DFT results

AsF4 [P1, triclinic], P = 4.5 GPa / GW (G₀W₀@r²SCAN) / calculated Eg: 8.0 eV